Task: estimate the GGA-PBEsol result for the (001) surface of SrCa3Ni4(SO4)8 in C2.
Answer: surface energy γ 0.48 J/m²

Task: estimate the r²SCAN result for the (111) surface of TaMoB3 in Cmcm.
Answer: surface energy γ 2.38 J/m²

Q: What does r²SCAN give for Ba2Sc2O5(310) surface in #46?
A: The surface energy γ is 1.11 J/m².

Task: estimate the r²SCAN result for the (11-1) surface of Be8Cd8Ge16AsP31 in P1.
Answer: surface energy γ 0.84 J/m²

Task: estimate the r²SCAN result for Ti4Pb(310) surface in #87.
Answer: surface energy γ 1.62 J/m²

Q: What does r²SCAN give for TiFe2Co5(031) surface in #55?
A: The surface energy γ is 2.51 J/m².

Q: What does r²SCAN+rVV10 give for LiAl5(0001) surface in #191 (remark: perhaps lowered by a distortion)?
A: The surface energy γ is 0.80 J/m².

Q: What does GGA-PBEsol give for the (110) facet of niobium phosphide (NbP) in #109?
A: The surface energy γ is 2.53 J/m².

Task: estimate the r²SCAN+rVV10 result for the (0001) facet of sodium hexabromorhenate (Na2ReBr6) in #162.
Answer: surface energy γ 0.08 J/m²

Q: What does r²SCAN give for Pb2TmSbO6(111) surface in #15?
A: The surface energy γ is 0.85 J/m².

Q: What does r²SCAN give for the (001) surface of La2Al7 in C2/m (remark: perhaps lowered by a distortion)?
A: The surface energy γ is 1.02 J/m².

Task: estimate the r²SCAN+rVV10 result for La2YO3(10-11) surface in #164.
Answer: surface energy γ 1.31 J/m²

Q: What does r²SCAN+rVV10 give for the (100) surface of HfNbN2 in P4/mmm?
A: The surface energy γ is 2.44 J/m².

Task: estimate the r²SCAN+rVV10 result for the (10-10) facet of potassium hexacyanoplatinate(IV) (K2Pt(CN)6) in #162.
Answer: surface energy γ 0.18 J/m²

Task: estimate the r²SCAN+rVV10 result for HgAlI4(012) surface in #2 (remark: perhaps lowered by a distortion).
Answer: surface energy γ 0.14 J/m²

Q: What does r²SCAN give for the (151) surface of Mg2Rh3In in Cmmm?
A: The surface energy γ is 1.84 J/m².

Q: What does r²SCAN give for the (10-11) surface of Ti6CO2 in P-31m?
A: The surface energy γ is 2.13 J/m².

Task: estimate the r²SCAN result for BaGe3SiO9(10-11) surface in #188 (remark: perhaps lowered by a distortion).
Answer: surface energy γ 1.08 J/m²

Task: estimate the r²SCAN+rVV10 result for La3AlC(111) surface in #221.
Answer: surface energy γ 0.96 J/m²

Q: What does r²SCAN+rVV10 give for Sr2Mg17(11-23) surface in #166?
A: The surface energy γ is 0.84 J/m².

Q: What does r²SCAN+rVV10 give for Ba8Ag7InTe8F8(112) surface in #119?
A: The surface energy γ is 0.56 J/m².

Q: What does r²SCAN give for Hf3TiO8(1-12) surface in #2?
A: The surface energy γ is 1.20 J/m².

Task: estimate the r²SCAN result for Ta2GaC MAX phase(10-11) surface in #194.
Answer: surface energy γ 2.32 J/m²

Task: estimate the r²SCAN+rVV10 result for the (001) surface of Sr3Sn4Sb in I4/mcm.
Answer: surface energy γ 0.58 J/m²